Calculations on BaBiO3 in Pm-3m with HSE06 yield a bulk modulus of 124 GPa. As measured, BaBiO3 (C2/m) has a bulk modulus of 157 GPa (high-pressure X-ray diffraction).
With PBEsol, we obtain for Zr3CuN in Cmcm a bulk modulus of 155 GPa.